Computed values

With GGA-PBEsol, we obtain for Ga2AlP2Sb [Cm] an average Sb-site bond length (4 nearest neighbors) of 2.613 angstrom.
Calculations on GaAl2P2Sb [Cm, monoclinic] with GGA-PBEsol yield an average Sb-site bond length (4 nearest neighbors) of 2.624 angstrom.